Ni2GeSi in Pmn21 / vdW-DF-cx (remark: doubtful: it includes the strain energy of another functional's geometry) / formation energy -0.44 eV per atom
TiSnSe₄ in P3̄m1, trigonal, neutral Ti_Sn defect, 24-atom cell, from the pure elements / PBE+D3(BJ) / formation enthalpy -1.86 eV
GaAlO₃ in R3̄, rhombohedral, (0001) surface plane, 8.8 Å film / GGA-PBEsol / ⟨d_NN⟩ 1.855 Å / film thickness measured between the outermost atomic centers 6.869 Å / smallest interatomic separation 1.775 Å
WSTe in R3m, rhombohedral, 2D form, 2 layers / HSE06 / calculated smallest valence-to-conduction band gap at the same k-point 1.048 eV
PtSeTe in P3m1, (11-20) surface, 5.9 Å film / GGA-PBEsol / ⟨d_NN⟩ 2.510 Å / film thickness measured between the outermost atomic centers 3.730 Å / smallest interatomic separation 2.426 Å
Pb₂ZrTiO₆ in I4/m, tetragonal / r²SCAN / formation energy -2.61 eV per atom
γ-TiCu in P4/nmm, (101) surface, 11.1 Å film / r²SCAN / density of states within about 0.2 eV of the Fermi energy 0.792 states/eV per atom
Zn6P3ICl2, sheet / GGA-PBEsol / ⟨d_NN⟩ 2.344 Å / distance between the outermost atomic planes 3.798 Å / lattice parameter a 6.841 Å / average distance from I to its 3 nearest neighbors 2.778 Å / average distance from Cl to its 3 nearest neighbors 2.511 Å
NiRuSi₄ in P4/mmm, tetragonal / GGA-PBE (remark: doubtful) / density of states within about 0.4 eV of the Fermi energy 0.326 states/eV per atom
ZrVN₂ in R3̄m, rhombohedral / r²SCAN / density of states within about 0.2 eV of the Fermi energy 0.489 states/eV per atom / average band velocity magnitude at E_F 4.255 10⁵ m/s
CuAlTe2 in R-3m / MS2 / density of states within about 0.4 eV of the Fermi energy 0.373 states/eV per atom
Cd₂SeTe in P3m1, trigonal / r²SCAN / atomic volume 32.0 A^3/atom